First-principles data

Formula	Space group	Case	Theory	Remark	γ_surf [J m⁻²]	lab value
ordered Ga0.2Al0.8Sb	Imm2	(100) surface, 6.5 Å film	r²SCAN	-	0.66	-
zinc-blende GaP	F-43m	(110) surface, 7.7 Å film	PBE+D3(BJ)	-	1.00	surface energy = 1.9 J/m² (zinc-blende, (110) face)
TaV	Cmmm	(100) surface, 6.4 Å film	MACE-MPA-0 (machine-learned potential)	-	2.46	-
SrCaSbI	P4/mmm	(110) surface, 13.2 Å film	PET-MAD-S 1.6+D3(BJ) (machine-learned potential)	-	0.38	-
MoFeP	Pnma	(100) surface, 11.7 Å film	PET-OMat-S (machine-learned potential)	-	2.94	-
In2S2Se	C2	(100) surface, 4.9 Å film	rVV10	doubtful: it includes the strain energy of another functional's geometry	0.45	-
PdSe2	Pa-3	(100) surface, 9.3 Å film	PBE	doubtful: it includes the strain energy of another functional's geometry	0.14	-
fcc Au	-	(111) surface, 16.8 Å film	PET-OMat-S (machine-learned potential)	-	0.62	Au (Fm-3m): mean surface energy = 1.41 J/m² (near melting point)
AlB2-type YSi2	-	(11-20) surface, 6.1 Å film	PBE	doubtful: it includes the strain energy of another functional's geometry	0.63	-
AgCuIn4	I422	(100) surface, 6.9 Å film	r²SCAN	doubtful: it includes the strain energy of another functional's geometry	0.55	-
YbSi	Cmcm	(001) surface, 9.6 Å film	PET-OMat-S (machine-learned potential)	-	1.26	-
ordered Sc0.25In0.25Al0.5N	Imma	(110) surface, 10.8 Å film	MACE-MPA-0 (machine-learned potential)	-	0.85	-
IrNiGaBi	Pmn21	(100) surface, 7.8 Å film	WC	doubtful: it includes the strain energy of another functional's geometry	1.03	-
Ta5WC6	Cmmm	(010) surface, 20.1 Å film	PET-OMAD-S (machine-learned potential)	-	1.50	-
Fe	Fd-3m	(001) surface, 6.1 Å film	MEAM (force field)	-	2.35	Fe (δ, Im-3m): mean surface energy = 2.08 J/m² (polycrystal)
ordered Sc0.5Al0.5N	R-3m	(11-20) surface, 4.5 Å film	WC	doubtful: it includes the strain energy of another functional's geometry	3.28	-
PdIn2	I4/mmm	(010) surface, 5.5 Å film	MACE-MPA-0 (machine-learned potential)	-	0.60	-
alpha-CdSO4	-	(100) surface, 6.6 Å film	SevenNet-l3i5 (machine-learned potential)	-	0.31	-
rock-salt NiO	-	(110) surface, 4.3 Å film	PET-OMAD-S (machine-learned potential)	-	0.95	-
YLuO3	P3m1	(11-20) surface, 3.6 Å film	r²SCAN	-	1.41	-
L12 LaTl3	Pm-3m	(111) surface, 11.1 Å film	SevenNet-0 (machine-learned potential)	-	0.38	-
ThCr2Si2-type LaCo2P2	-	(101) surface, 7.1 Å film	r²SCAN	doubtful: it includes the strain energy of another functional's geometry	1.39	-
B1 ScSb	-	(001) surface, 11.8 Å film	RPBE	doubtful: it includes the strain energy of another functional's geometry	0.39	-
LuYOsAg	F-43m	(110) surface, 7.2 Å film	PET-MAD-S 1.6 (machine-learned potential)	-	1.43	-